First-principles data

vacancy on the Si site near the SiO2-on-4H-SiC(1-100) interface, 2.8 Å into the 4H-SiC from interface 1, at a site bonded to 4 C by r2SCAN meta-GGA (remark: one site in one model; a metastable level in HSE06; the defect moves or rebonds away from this site; the same calculation in HSE06 missed its lab check) → E(+1/0) − EV in terms of the 4H-SiC valence band edge 1.66 eV, E(0/-1) − EV in terms of the 4H-SiC valence band edge 1.07 eV
clean β-Ga2O3(010) surface, C atom (bonded to 3 H and C) of intact adsorbed EtSH, coverage 0.73 per nm² by r2SCAN ΔSCF on r2SCAN+rVV10 geometries (remark: not checked against measurements; the surface is metastable, as it has a lower form; at best metastable, as a reacted form is lower) → ΔEB(C 1s) relative to C bonded to 3 H and C in C2H5SH(g) 0.04 eV, initial-state part of the C 1s shift (relative to C bonded to 3 H and C in gaseous EtSH) 1.38 eV, final-state (screening) part of the C 1s shift (relative to C bonded to 3 H and C in gaseous EtSH) -1.34 eV